Computed values

According to r2SCAN, a (10-10) film of Fe3Al (about 9 Å thick ({10-10} on the underlying hexagonal axes)) has an E_vac − EF of 4.6 eV.
At the PBEsol level, a (010)-oriented surface of Y6RhZn5 (Cmmm) (22.2 Å film) shows an E_vac − EF of 3.5 eV.
At the r²SCAN+rVV10 level, a (11-20)-oriented surface of HfCu2 (P6/mmm) (6.3 Å film) shows an E_vac − EF of 4.4 eV.
According to r²SCAN+SOC, a (001)-oriented surface of NbPtGe (Pnma) (11.2 Å film) has an E_vac − EF of 4.5 eV.